Simulation summary

## normal C–C bond plus 2 extra H atoms near the interface of SiO2 with the polar faces of 4H-SiC (model 4), 1.1 Å into the 4H-SiC from interface 1, the Si face, (0001), of 4H-SiC against SiO2
HSE06 results
remark: one site in one model
largest Hirshfeld spin of one atom, on C (charge state +1): 0.48 μB